Calculated properties

r2SCAN+rVV10 shifted to the HSE06 gap predicts that CsInI4 [P2_1/c] has a static refractive index n(0) of 1.99, an ion-clamped dielectric constant of 3.94, a n at 589 nm of 2.07, a birefringence in the long-wavelength limit of 0.028, a 589 nm birefringence of 0.030 and an Abbe number of 14.
r2SCAN+rVV10 shifted to the HSE06 gap predicts that Cs6HI3Cl2 [C2/m] has a static refractive index n(0) of 1.67, an ion-clamped dielectric constant of 2.78, a n at 589 nm of 1.70, a birefringence in the long-wavelength limit of 0.012, a 589 nm birefringence of 0.014 and an Abbe number of 29.
r2SCAN shifted to the HSE06 gap + SOC predicts that SrCa2Po3 [Immm] has a static refractive index n(0) of 2.70, an ion-clamped dielectric constant of 7.31, a n at 589 nm of 3.28, a birefringence in the long-wavelength limit of 0.001, a 589 nm birefringence of 0.019 and a photon energy at which the direct absorption coefficient reaches 1 μm⁻¹ of 1.78 eV.
r2SCAN shifted to the HSE06 gap gives CaSnO3 [P2_1/c] a static refractive index n(0) of 1.89, an ion-clamped dielectric constant of 3.57, a n at 589 nm of 1.92, a birefringence in the long-wavelength limit of 0.044, a 589 nm birefringence of 0.045 and an Abbe number of 38.